First-principles data

1. amorphous Ga-Zn-O with Ga:Zn = 2:1, Ga atom (with a share of the trapped electrons; neighbours O at 1.92, 2.02 and 2.03 Å; nearest metal Zn at 2.49 Å; 3.87 Å from the defect) at an O vacancy holding one H (charge -1; as H on metal; the missing O was bonded to 2 Ga and 1 Zn; nearest metals Ga at 1.7 Å, Zn at 2.0 Å, Ga at 2.5 Å, Zn at 3.0 Å and Ga at 3.1 Å): r²SCAN (remark: not checked against measurements; a learned potential made the glass; metals trap two of the electrons; without the cell's charged background, about 0.2 eV higher per unit of positive charge; with the core hole its sign may differ) initial-state Ga 1s binding-energy shift (relative to its element's mean in the defect-free film) -0.21 eV, initial-state Ga 1s binding-energy shift (relative to the same atom without the defect) -0.02 eV
2. amorphous Ga-Zn-O with Ga:Zn = 5:1, Ga atom (bonded to 4 O; 2.47 Å from the defect) at an O vacancy holding two H (charge +2; as one H on metal and a hydroxyl; the missing O was bonded to 3 Ga; nearest metals Ga at 1.8 Å, Ga at 1.8 Å, Ga at 2.5 Å, Ga at 3.3 Å and Ga at 3.4 Å): r²SCAN (remark: not checked against measurements; a learned potential made the glass; without the cell's charged background, about 0.2 eV higher per unit of positive charge; with the core hole its sign may differ) initial-state Ga 1s binding-energy shift (relative to its element's mean in the defect-free film) 0.44 eV, initial-state Ga 1s binding-energy shift (relative to the same atom without the defect) 0.19 eV